WC gives Au3Ag2 (C2/m, monoclinic) (at 2 GPa) a density of electronic states g(E) within roughly 0.2 eV on either side of the Fermi level of 0.254 states/eV per atom.

HSE predicts that VRu2Zn (P4/mmm, tetragonal) (at 16 GPa) has a density of electronic states g(E) within roughly 0.2 eV on either side of the Fermi level of 0.423 states/eV per atom and a mean magnitude of the group velocity on the Fermi surface of 4.995 10⁵ m/s.

HISS predicts that La3As2Se (Immm, orthorhombic) has a density of electronic states g(E) within roughly 0.2 eV on either side of the Fermi level of 0.238 states/eV per atom.

HSE12 gives W2CrSi2C5 (P3m1, trigonal) (on the lattice of W2HfSi2C5) a density of electronic states g(E) within roughly 0.2 eV on either side of the Fermi level of 0.168 states/eV per atom, a spin polarization near the Fermi level of 39.59 % and a max. atomic spin moment ms of 2.543 Bohr magnetons.

GGA-PBEsol gives In3TePS (P3m1, trigonal) (remark: doubtful) a density of electronic states g(E) within roughly 0.2 eV on either side of the Fermi level of 0.280 states/eV per atom.

rSCAN predicts that Lu2SbTe (R3m, rhombohedral) (on the lattice of Y2SbTe) has a density of electronic states g(E) within roughly 0.2 eV on either side of the Fermi level of 0.574 states/eV per atom and a mean magnitude of the group velocity on the Fermi surface of 3.652 10⁵ m/s.

GGA-PBEsol gives Nb8Pd (I4/mmm, tetragonal) a density of electronic states g(E) within roughly 0.2 eV on either side of the Fermi level of 0.874 states/eV per atom, an isotropic shear modulus μ (Hill approximation) of 54.26 GPa, a Young's modulus E in the Hill approximation of 148.7 GPa, an elastic stiffness constant C11 of 275.6 GPa, an elastic stiffness constant C12 of 157.5 GPa and an elastic stiffness constant C13 of 145.6 GPa.

vdW-DF-cx predicts that Ta3NbW2Ru2 (Pmm2, orthorhombic) has a density of electronic states g(E) within roughly 0.2 eV on either side of the Fermi level of 0.453 states/eV per atom.